| formula | symmetry | case | method | remark | result |
|---|---|---|---|---|---|
| In₄GaN₃As₂ | R3m | - | N12 | - | near-Fermi-level density of states (DOS, window half-width ≈ 0.2 eV) 0.183 states/eV per atom |
| brookite TiO2 | Pbca | +1.6% uniaxial strain along [001] | Buckingham (force field) | - | E(ε) − E(0) 1.687 meV per atom; uniaxial stress σ (positive in tension) 3.212 GPa |
| In₅P₂As₂Sb | Cm | -0.8% uniaxial strain along [100] | PET-OMAD-S (machine-learned potential) | - | atomic volume 28.0 Å3/atom |
| La₂AlGaO₆ | R3̄ | - | TPSSh | doubtful: it includes the strain energy of another functional's geometry | mixing energy relative to LaAlO₃ and LaGaO₃ in the R3̄c structure 3.823 meV per atom |
| Ta2Ir | I4/mmm | - | r2SCAN | - | theoretical density 18.30 g/cm^3; nearest-neighbor distance averaged over all atoms 2.776 angstrom; lattice parameter along the a axis 3.265 angstrom; c lattice constant 9.432 angstrom; average nearest-neighbor distance at the 14-coordinate Ta site 2.981 angstrom |
| La₂PtPdP₂ | P6̄m2 | - | r2SCAN | - | near-Fermi-level density of states (DOS, window half-width ≈ 0.2 eV) 0.288 states/eV per atom |
| InSe | C2/m | - | MACE-MPA-0+D3(BJ) (machine-learned potential) | - | atomic volume 29.0 Å3/atom |
| ScPd₂Zn | P4/mmm | - | PBEsol | without LO-TO splitting | maximum zone-center phonon frequency (no LO-TO splitting) 235 cm⁻¹ |